First-principles data

Within r²SCAN+rVV10 and r²SCAN, BaSrMgSb2 (space group #36) is found to have a largest thickness-shear coupling k² of 15.2 %, a maximum e31,f of 0.96 C m⁻² and a maximum piezoelectric energy-harvesting figure of merit (FOM) of 5.9 GPa.
Within r²SCAN+rVV10 and r²SCAN, ordered CuGa0.5Al0.5Te2 (space group #82) is found to have a largest thickness-shear coupling k² of 0.1 %, a maximum e31,f of 0.07 C m⁻² and a maximum piezoelectric energy-harvesting figure of merit (FOM) of 0 GPa.
CdGeN2 (space group #33) was studied in r²SCAN, where its largest thickness-shear coupling k² equals 4.2 %, its maximum e31,f equals 0.87 C m⁻² and its maximum piezoelectric energy-harvesting figure of merit (FOM) equals 7.0 GPa.
BeCdGe2P4 (space group I-4) was studied in r²SCAN, where its largest thickness-shear coupling k² equals 0.1 %, its maximum e31,f equals 0.11 C m⁻² and its maximum piezoelectric energy-harvesting figure of merit (FOM) equals 0.11 GPa.
Within r²SCAN, ZnGaAlF6 (space group #149) is found to have a largest thickness-shear coupling k² of 8.9 %, a maximum e31,f of 0.66 C m⁻² and a maximum piezoelectric energy-harvesting figure of merit (FOM) of 4.6 GPa.
Within r²SCAN+rVV10 and r²SCAN, wurtz-stannite AgCd2GaSe4 (space group Pmn21) is found to have a largest thickness-shear coupling k² of 2.6 %, a maximum e31,f of 0.34 C m⁻² and a maximum piezoelectric energy-harvesting figure of merit (FOM) of 1.3 GPa.
Within r²SCAN, La5InS8 (space group #82) is found to have a largest thickness-shear coupling k² of 7.2 %, a maximum e31,f of 1.01 C m⁻² and a maximum piezoelectric energy-harvesting figure of merit (FOM) of 3.8 GPa.
AgAlTeS (space group #9) was studied in r²SCAN+rVV10 and r²SCAN, where its largest thickness-shear coupling k² equals 3.6 %, its maximum e31,f equals 0.30 C m⁻² and its maximum piezoelectric energy-harvesting figure of merit (FOM) equals 1.2 GPa.
NiAlCr4S8 (space group #216) was studied in r²SCAN and HSE06, where its largest thickness-shear coupling k² equals 0.1 %, its maximum e31,f equals 0.06 C m⁻² and its maximum piezoelectric energy-harvesting figure of merit (FOM) equals 0.04 GPa.
Within r²SCAN, SrGeN2 (space group I-42d) is found to have a largest thickness-shear coupling k² of 17.3 %, a maximum e31,f of 2.20 C m⁻² and a maximum piezoelectric energy-harvesting figure of merit (FOM) of 32.0 GPa.
rhabdophane-type NdPO4 was studied in r²SCAN, where its largest thickness-shear coupling k² equals 0.0 %, its maximum e31,f equals 0.03 C m⁻² and its maximum piezoelectric energy-harvesting figure of merit (FOM) equals 0.02 GPa.
ordered SnTe0.25S0.75 (space group #6) was studied in r²SCAN+rVV10 and r²SCAN, where its largest thickness-shear coupling k² equals 6.9 %, its maximum e31,f equals 0.73 C m⁻² and its maximum piezoelectric energy-harvesting figure of merit (FOM) equals 1.9 GPa.
MoO2Br2 (space group #9) was studied in r²SCAN+rVV10 and r²SCAN, where its largest thickness-shear coupling k² equals 34.7 %, its maximum e31,f equals 1.56 C m⁻² and its maximum piezoelectric energy-harvesting figure of merit (FOM) equals 18.5 GPa.
Within r²SCAN, KZn4Sb3O12 (space group #146) is found to have a largest thickness-shear coupling k² of 2.7 %, a maximum e31,f of 0.64 C m⁻² and a maximum piezoelectric energy-harvesting figure of merit (FOM) of 5.2 GPa.
NH4V(HPO3)2 (space group Cmc21) was studied in r²SCAN+U+rVV10 and HSE06, where its largest thickness-shear coupling k² equals 4.3 %, its maximum e31,f equals 0.16 C m⁻² and its maximum piezoelectric energy-harvesting figure of merit (FOM) equals 0.55 GPa.
BiInO3 (space group #161) was studied in r²SCAN, where its largest thickness-shear coupling k² equals 58.1 %, its maximum e31,f equals 5.27 C m⁻² and its maximum piezoelectric energy-harvesting figure of merit (FOM) equals 53.4 GPa.
Gd3OsO7 (space group #38) was studied in r²SCAN and HSE06, where its largest thickness-shear coupling k² equals 32.1 %, its maximum e31,f equals 4.34 C m⁻² and its maximum piezoelectric energy-harvesting figure of merit (FOM) equals 31.9 GPa.
Within r²SCAN, ordered LiTa0.75Nb0.25O3 (space group #146) is found to have a largest thickness-shear coupling k² of 34.1 %, a maximum e31,f of 3.38 C m⁻² and a maximum piezoelectric energy-harvesting figure of merit (FOM) of 30.2 GPa.
ordered Cd0.5Zn0.5Se0.5S0.5 (space group #156) was studied in r²SCAN, where its largest thickness-shear coupling k² equals 4.5 %, its maximum e31,f equals 0.44 C m⁻² and its maximum piezoelectric energy-harvesting figure of merit (FOM) equals 2.2 GPa.
Within r²SCAN, HgBeSe2 (space group #122) is found to have a largest thickness-shear coupling k² of 1.1 %, a maximum e31,f of 0.23 C m⁻² and a maximum piezoelectric energy-harvesting figure of merit (FOM) of 0.4 GPa.
LaBiO3 (space group #161) was studied in r²SCAN, where its largest thickness-shear coupling k² equals 53.8 %, its maximum e31,f equals 3.03 C m⁻² and its maximum piezoelectric energy-harvesting figure of merit (FOM) equals 30.7 GPa.
Within r²SCAN+U and HSE06, Sr2CoGe2O7 (space group P-421m) is found to have a largest thickness-shear coupling k² of 0.6 %, a maximum e31,f of 0.15 C m⁻² and a maximum piezoelectric energy-harvesting figure of merit (FOM) of 0.3 GPa.
Within r²SCAN+rVV10 and r²SCAN, Ba5As2O2 (space group #46) is found to have a largest thickness-shear coupling k² of 7.3 %, a maximum e31,f of 0.87 C m⁻² and a maximum piezoelectric energy-harvesting figure of merit (FOM) of 4.0 GPa.
Within r²SCAN+rVV10 and r²SCAN, ZnBeTe2 (space group #122) is found to have a largest thickness-shear coupling k² of 0.4 %, a maximum e31,f of 0.13 C m⁻² and a maximum piezoelectric energy-harvesting figure of merit (FOM) of 0.2 GPa.
Within r²SCAN, Na2BaSi2O6 (space group #4) is found to have a largest thickness-shear coupling k² of 1.7 %, a maximum e31,f of 0.23 C m⁻² and a maximum piezoelectric energy-harvesting figure of merit (FOM) of 0.7 GPa.
Within r²SCAN+U and HSE06, ordered Sr1.5Ca0.5NiWO6 (space group #1) is found to have a largest thickness-shear coupling k² of 0.3 %, a maximum e31,f of 0.32 C m⁻² and a maximum piezoelectric energy-harvesting figure of merit (FOM) of 0.65 GPa.
Within r²SCAN and HSE06, BaPtIrO6 (space group #149) is found to have a largest thickness-shear coupling k² of 0.9 %, a maximum e31,f of 0.32 C m⁻² and a maximum piezoelectric energy-harvesting figure of merit (FOM) of 0.78 GPa.
Mg4P6ON12 (space group #217) was studied in r²SCAN, where its largest thickness-shear coupling k² equals 0.6 %, its maximum e31,f equals 0.20 C m⁻² and its maximum piezoelectric energy-harvesting figure of merit (FOM) equals 0.61 GPa.
BaAl4S7 (space group Pmn21) was studied in r²SCAN, where its largest thickness-shear coupling k² equals 2.1 %, its maximum e31,f equals 0.34 C m⁻² and its maximum piezoelectric energy-harvesting figure of merit (FOM) equals 1.0 GPa.
Mg3MoN4 (space group #31) was studied in r²SCAN, where its largest thickness-shear coupling k² equals 12.9 %, its maximum e31,f equals 1.31 C m⁻² and its maximum piezoelectric energy-harvesting figure of merit (FOM) equals 15.9 GPa.
Within r²SCAN, CsMoO3(IO3) (space group Pna21) is found to have a largest thickness-shear coupling k² of 19.8 %, a maximum e31,f of 0.52 C m⁻² and a maximum piezoelectric energy-harvesting figure of merit (FOM) of 1.1 GPa.
In5P3S3 (space group #25) was studied in r²SCAN+rVV10 and r²SCAN, where its largest thickness-shear coupling k² equals 5.4 %, its maximum e31,f equals 0.33 C m⁻² and its maximum piezoelectric energy-harvesting figure of merit (FOM) equals 1.2 GPa.